Computed values

When the solute W on the (111) surface of Cu (Fm-3m) (unreconstructed, with the B step (close-packed, with a triangular microfacet), on the vicinal (332) surface with terraces 11.7 Å wide, one W per 7.6 Å of step, with W as an adatom on the terrace) is calculated with r2SCAN+rVV10 on rescaled PBEsol geometries, the magnetic moment of W is 2.7 μB.